First-principles data

When an adsorbed Si atom on the mixed Si–Ti termination of C49-type TiSi$_{2}$(001) (bulk-truncated surface) is calculated with DFT (r2SCAN) (remark: not checked against measurements; this ideal face wouldn't be stable in equilibrium), the Vineyard prefactor for hopping along [100] is 16 THz and the size of the imaginary frequency along the reaction coordinate at the transition state, migration along [100] is 1.0 THz.
We ran r2SCAN+rVV10 on a full inhibitor layer of trichloro(propyl)silane (bound by Si(nPr)Cl3 + H* → SiC3H7Cl2* + HCl) on amorphous SiO2 with 4.1 OH per nm² (1.45 nm² cell, 2.8 molecules per nm²) (remark: one patch of a glass that a learned potential made; the slab has a lower form; this layer may not form) and found that its largest gap diameter with the least tightly bound molecule missing is 4.4 angstrom, its A$_{vdW}$/A$_{surface}$, with A$_{vdW}$ the area covered by the molecules' van der Waals spheres is 0.90, its maximum pinhole diameter is 2.2 angstrom and its mean top-atom height of the adsorbed molecules above the surface is 4.1 angstrom.
We ran ωB97M-V//ωB97X-D3(BJ) on gaseous HfCl3(NMe2) (name: trichloro(dimethylamido)hafnium) (remark: not checked against measurements) and found that its ionization energy without geometry relaxation is 9.14 eV, its adiabatic ionization energy is 8.55 eV, its EA (adiabatic) is 0.60 eV and its VDE (anion) is 1.65 eV.
When the aqueous cleavage of the Si-O bond of SiF3-OH by acid hydrolysis with H3O⁺ (3 further explicit waters, etchant at 1 mol/L, associative path) is calculated with ωB97M-V/SMD//B3LYP-D4 (remark: this method missed its lab check; probably too high, as the hydronium must stay beside the bond), the free energy of the pre-reaction complex with respect to the isolated reactants at 25 °C is 30.7 kJ/mol, the Gibbs free energy of the first transition state (Si-O bond formation) relative to the separated reactants at 25 °C is 52.4 kJ/mol, the Gibbs free energy at 25 °C of adduct intermediate Int1 referenced to the infinitely separated reactants is 45.9 kJ/mol, the free energy of the second transition state (2 hydrogen transfers) with respect to the isolated reactants at 25 °C is 70.3 kJ/mol, the relative Gibbs energy of the adduct INT2 (25 °C, separated reactants as zero) is 45.3 kJ/mol and the Gibbs free energy of TS3 (Si-O bond cleavage) relative to the separated reactants at 25 °C is 53.8 kJ/mol.
When As$_{2}$NaSn$_{2}$ (space group R$\bar{3}$m, no. 166) (cell and coordinates from the r²SCAN meta-GGA) is calculated with DFT-PBEsol (remark: without dispersion, so weakly bound layers or chains may lie too far apart), the product of bulk resistivity and electron mean free path for current along a, with constant mean free path is 27.6 ×10⁻¹⁶ Ω m², the ρ₀λ product along c (constant mean free path approximation) is 51.2 ×10⁻¹⁶ Ω m² and the resistivity scaling figure of merit ρλ (constant-λ approximation, from orientation-averaged σ) is 32.6 ×10⁻¹⁶ Ω m².
When gaseous MoCpCl(CO)3⁻ (anion of: tricarbonylchloro(cyclopentadienyl)molybdenum) is calculated with ωB97M-V//ωB97X-D3(BJ), the spin multiplicity of the ground state is 2.
When aqueous Si–N hydrolysis assisted by H$_{3}$PO$_{4}$ at the Si(OH)-NH corner site of a Si$_{4}$(NH)$_{6}$ cage cluster model of silicon nitride with the remaining corners capped by H (associative pathway, 3 additional explicit waters, etchant concentration 1 mol/L) is calculated with ωB97M-V/SMD//B3LYP-D4 (remark: this method missed its lab check; the change with temperature is unreliable; ωB97M-V's Si-N barriers are far below those from measured etch rates), the activation free energy at 80 °C (largest rise from the reactants or any earlier minimum) is 53.1 kJ/mol, the lg(k/s⁻¹) per bond from Eyring theory at 80 °C and c(etchant) = 1 mol/L is 5.0, the activation free energy at 160 °C (largest rise from the reactants or any earlier minimum) is 54.3 kJ/mol and the lg(k/s⁻¹) per bond from Eyring theory at 160 °C and c(etchant) = 1 mol/L is 6.4.
We ran DFT-PBEsol on the B step (close-packed, with a triangular microfacet) on the (111) surface of Ag (space group Fm-3m) (unreconstructed, one layer high, from the vicinal (775) surface with terraces 15.7 Å wide) and found that its step relaxation energy per period (unrelaxed minus relaxed) is 39 meV, its total coordination deficit per step period relative to the terraces (r$_{cut}$ = 3.44 Å) is 2, its translational period parallel to the ledge is 2.87 angstrom and its h$_{step}$ is 2.34 angstrom.
When the reaction Ru(CH2CHCHCH2)(PhEt)* + O* → Ru(CH2CHCHCH2)* + cyclo[C(CH2CH3)CH(O)CHCHCHCH]* on Ru(10-11) (PhEt: ethylbenzene) is calculated with RPBE//rev-vdW-DF2 (remark: this method puts whole depositions too far uphill), the ΔE$_{rxn}$ (species adsorbed separately) is 0.87 eV.
We ran PBE0-D3(BJ) on the gas-phase reaction HfCl3(NHiPr) → HfHCl3 + HN=CMe2 and found that its transition-state imaginary wavenumber (magnitude) is 204 cm-1, its breaking C-H bond length in the transition state is 1.932 angstrom, its breaking Hf-N bond length in the transition state is 2.236 angstrom and its interatomic distance between hafnium and hydrogen in the transition state, for the bond that forms is 1.869 angstrom.
We ran hybrid DFT (HSE06) on V_O defect in amorphous In-Zn oxide, In/Zn = 1/1 (E$_{F}$ at CBM, ½O$_{2}$ as reference state, 162-atom structure no. 1) (remark: a learned potential made the glass; not checked against measurements; corrected for the glass's own relaxation) and found that its E$_{form}$,min + E$_{mig}$ (long-range), charge +2 is 2.88 eV.
We ran PBEsol on HSE06 geometries on chromium on the hafnium site in m-hafnia (charge -2, spin 2, about C1 symmetry, nucleus: O with 2 Hf at 1.95 to 1.96 Å, 2.61 Å from the atom with the most spin) and found that its isotropic ¹⁷O hyperfine constant A$_{iso}$ is -5.42 MHz, its axial component of the ¹⁷O hyperfine tensor, (A∥ − A$_{iso}$)/2 is -0.99 MHz, its C$_{Q}$(¹⁷O) is 0.81 MHz and its integrated spin magnetization in the atom's Voronoi volume is 0.030 electrons.
We ran r2SCAN+rVV10 on polar orthorhombic HfO$_{2}$ (space group 29) with a cation-site Ti fraction of 6.25% (Hf$_{30}$Ti$_{2}$O$_{64}$ SQS (one configuration), (001) film strained biaxially by -3%, collective polarization reversal, anions crossing the cation planes, Pbcm-mediated) and found that its volume per cation site (TS) is 31.48 Å^3 and its calculated E$_{gap}$ (at the transition state) is 3.5 eV.
We ran B2GP-PLYP-D3(BJ)//ωB97X-D3(BJ) on the CClBr$_{2}$ + F⁻ channel of DEA to gaseous CFClBr$_{2}$ (remark: not checked against measurements) and found that its thermochemical threshold E$_{th}$(0 K) is 0.99 eV.
We ran r2SCAN+rVV10 on O$_{2}$-for-S substitution in a free-standing octahedral (1T) ZrS$_{2}$ monolayer and found that its stable defect charge q (E$_{F}$ = midgap) is 0.00 e.
When germanium on the gallium site in gallium(III) nitride is calculated with DFT (r2SCAN), the Bader charge of the Ge atom in charge state +1 is 2.07 e.
We ran r2SCAN+rVV10//rev-vdW-DF2 on the reaction CH2CO* → CH2* + CO* on Ir(211) (remark: the same calculation in rev-vdW-DF2 missed its lab check; the saddle is mainly another motion than the bond's breaking) and found that its activation energy from the adsorbed reactant is 0.00 eV and its TS energy vs. gas-phase reactant is -2.45 eV.
When F⁻-mediated Si–N bond scission in aqueous solution at a Si(OH)-NH vertex of the Si$_{4}$(NH)$_{6}$ cage (silicon nitride cluster model, H on the other vertices) (3 added explicit waters, c(etchant) = 1 mol/L, associative path instead of the lowest path located) is calculated with LC-ωPBE-D3(BJ)/SMD//B3LYP-D4 (remark: this method missed its lab check; ωB97M-V's Si-N barriers are far below those from measured etch rates), the activation free energy at 25 °C (largest rise from the reactants or any earlier minimum) is 53.7 kJ/mol.
When a Zn atom (neighbours O at 1.91, 1.98, 1.98 and 1.99 Å; nearest metal In at 2.86 Å) in amorphous In-Ga-Zn oxide (In:Ga:Zn = 5:1:3) (defect-free, quenched sample 1) is calculated with HSE06 ΔSCF on r2SCAN geometries (remark: not checked against measurements; a learned potential made the glass), the Zn 2p core-level shift (CLS) from the mean Zn binding energy in the pristine film is -0.42 eV.
When gaseous SrI2⁺ (doublet, rearranged, cation of: strontium diiodide) is calculated with ωB97X-D3(BJ), the minimum internuclear distance r$_{min}$(Sr–I) is 2.930 angstrom and the θ(I–Sr–I) is 66 °.
We ran TASK on r2SCAN geometries on InGaZnO4 (R3m) with Al on 6.25% of the In sites (7.7×10²⁰ cm⁻³) (crystal with Ga and Zn in separate layers, periodic array of neutral dopants, at the undoped r2SCAN lattice, no spin-orbit coupling) (remark: not checked against measurements) and found that its M$_{rms}$·V$_{cell}$ for dopant scattering of electrons (q = 0.60 Å⁻¹, states 1.09 eV from E$_{c}$) is 55 eV Å³.
We ran B3LYP-D4/C-PCM with 12 explicit outer waters on In(C$_{2}$H$_{3}$N)(H$_{2}$O)$_{5}$³⁺ (aq) (octahedral, singlet, ligand bound by 1 N; ligand, in any protonation state: acetonitrile) and found that its mean In–N_ligand bond distance is 2.242 angstrom, its mean indium–oxygen distance for inner-sphere water ligands is 2.195 angstrom, its number of hydrogen bonds accepted from the solute by outer-shell water molecules is 10 and its number of hydrogen bonds accepted from outer-sphere water molecules is 2.
We ran RPBE//r2SCAN+rVV10 on the reaction Al(OCH3)2* + F* + Si(CH3)3(OCH3)(g) → Al(OCH3)3* + SiF(CH3)3(g) at a top Al atom (originally bonded to 3 F and 3 O) on fluorine-passivated α-Al$_{2}$O$_{3}$(0001) with 10.2 fluorine atoms per nm² (rebuilt surface, 1.37 nm² simulation cell) (remark: not checked against measurements; the starting site has a lower form; the surface has many rebuilt forms, and lower ones may exist) and found that its reaction energy for uptake of the ligand is -0.25 eV.
When the reaction B(CH3)3(g) → B(CH3)2* + CH3* (dissociative adsorption) at the two atoms of one dimer (bare Ge and bare Ge) on otherwise H-covered Ge(001) with a (2×1) reconstruction (periodic surface cell, 2.56 nm²) is calculated with transition-state theory on HSE06-D3(BJ)//r2SCAN+rVV10 with a ωB97M-V cluster correction (remark: r2SCAN+rVV10 missed its lab check on barriers), the log10 of the gas-surface reaction rate in s⁻¹ per free site at a reactant gas pressure of 1 Torr and 300 °C is -0.8, the log10 of the gas-surface reaction rate in s⁻¹ per free site at a reactant gas pressure of 1 Torr and 400 °C is -0.7, the log10 of the gas-surface reaction rate in s⁻¹ per free site at a reactant gas pressure of 1 Torr and 500 °C is -0.6, the base-10 logarithm of the rate constant (s⁻¹) at 300 °C, with the adsorbed state as the initial state is 5.8, the base-10 logarithm of the rate constant (s⁻¹) at 400 °C, with the adsorbed state as the initial state is 6.5 and the base-10 logarithm of the rate constant (s⁻¹) at 500 °C, with the adsorbed state as the initial state is 7.0.